DFT results

Cs2K2Ag2SbBi (space group Pm) | PBE | mixing energy relative to K4Ag2SbBi and Cs4Ag2SbBi in the Amm2 structure 18.69 meV atom⁻¹
CsK3Ag2SbBi (space group Pm) | HSE06 (remark: doubtful: it includes the strain energy of another functional's geometry) | mixing energy relative to K4Ag2SbBi and Cs4Ag2SbBi in the Amm2 structure 10.67 meV atom⁻¹